At the r2SCAN+U level, the sodium manganese titanium fluoride Na2MnTiF8 (space group #65) shows an effective density of valence states at 300 K of 2.7e+20 per cm³, a distance to the next valence band of its spin of 1.40 eV and a distance to the valence top of the other spin of 2.90 eV. At the r2SCAN+U level, the magnesium titanium oxide Mg5Ti13O30 (space group #8) shows an effective density of valence states at 300 K of 4e+20 per cm³ and a distance to the next valence band of its spin of 0.00 eV. According to r2SCAN+rVV10, the cesium europium tin chloride Cs2EuSnCl6 (space group #225) has an effective density of valence states at 300 K of 2.8e+21 per cm³, a distance to the next valence band of its spin of 0.00 eV and a distance to the valence top of the other spin of 2.63 eV. According to DFT (r2SCAN), the lead copper neptunium sulfide Pb2CuNpS5 (space group #36) has an effective density of valence states at 300 K of 4e+19 per cm³, a distance to the next valence band of its spin of 0.04 eV and a distance to the valence top of the other spin of 0.02 eV.